Simulation summary

When Al diffusion along the Σ5 (210)[001] symmetric tilt grain boundary in fcc Cu is calculated with r2SCAN (remark: this method missed its lab check), the segregation energy from its most stable site in bulk Cu (negative if bound) is -0.16 eV.